First-principles data

With r2SCAN, we obtain for PbHfO3 (Amm2) (remark: doubtful: it includes the strain energy of another functional's geometry) a structural energy difference relative to the Pm-3m form of -35.98 meV/atom.
Calculations on K2PbBrF6 (Fm-3m) with r2SCAN yield an electronic density of states near the Fermi level (within about 0.2 eV) of 0.879 states/eV per atom.
Calculations on a sheet of SnSe2 (stannic selenide) with PBEsol yield an E_vac − E_VBM of 5.98 eV.
With PET-OMAD-S+D3(BJ) (machine-learned potential), we obtain for Cs5RbBr6 (P2/m) (uniaxial strain ∥ [100]: -2.4%) a volume of 34.5 Å³/atom.
With PBE, we obtain for Ru2CoNiSi8 (R3m) a volume of 14.1 Å³/atom.
Calculations on NbW3S4Se4 (Pm) with r2SCAN+D3(BJ) yield a volume of 19.6 Å³/atom.
Calculations on θ-CuGa2 (P4/mmm) (+4.5% biaxial strain in the (001) plane, other dimensions held) with LDA yield a lowest ω_opt(Γ) (< 0 if imaginary) of 68.20 1/cm.
With GW (G₀W₀@PBE), we obtain for Be3ZnO4 (Amm2) (+2.25% uniaxial strain along [010], other dimensions held) a calculated E_g of 5.80 eV.
Calculations on Si4C3Ge (Amm2) with LAK yield an electronic density of states near the Fermi level (within about 0.2 eV) of 0.088 states/eV per atom.
With MACE-MPA-0 (machine-learned potential), we obtain for Ge5Si2C (P3m1) (uniaxial strain ∥ [11-20]: -3%) a volume of 19.6 Å³/atom.
With PET-OMat-S (machine-learned potential), we obtain for HfZr2NbO8 (Pmm2) (under biaxial strain of +2.4% in the (001) plane) a strain energy E_s of 20.67 meV/atom and an average in-plane normal stress (+ tensile, − compressive) of 11.82 GPa.
Calculations on InGaN2 (Pna2_1) with LDA (remark: doubtful: it includes the strain energy of another functional's geometry) yield a structural energy difference relative to the P-6m2 form of -268.9 meV/atom.
With Stillinger-Weber (force field), we obtain for HgZnTe2 (P-4m2) (-1.5% biaxial strain in the (110) plane) a lowest ω_opt(Γ) (< 0 if imaginary) of 63.82 1/cm.
With r2SCAN, we obtain for V2C (vanadium hemicarbide) (Fd-3m) an electronic density of states near the Fermi level (within about 0.4 eV) of 0.894 states/eV per atom.
With r2SCAN, we obtain for InB5AsSb5 (Cm) a volume of 19.7 Å³/atom.
With PBE, we obtain for LaBiAl2O6 (I-42m) a volume of 11.1 Å³/atom.